We ran HSE06+D3 on β-GaS in P63/mmc, No. 194 and found that its magnetic moment per atom is 0.00 Bohr magnetons per atom.
We ran r2SCAN+rVV10 on a (11-1) slab of Sr2Pd2Sb in C2/c, No. 15 and found that its work function φ is 3.06 eV.
When La2B4O9 in P-1, No. 2 is calculated with HSE06, the ε_inf is 3.33, the wavenumber of the lowest optical phonon at the Γ point is 100 cm^-1 and the frequency of the highest optical mode at the Γ point (LO–TO splitting included) is 1427 cm^-1.
When Ba3Cu11 in Immm, No. 71 is calculated with r2SCAN+rVV10, the crystallographic density Dx is 6.96 g/cm³, the decomposition energy ΔEd (compound minus competing phases) is 41 meV atom⁻¹, the crystal binding energy relative to isolated atoms is 3.69 eV per atom and the DOS(EF) is 0.40 per eV per atom.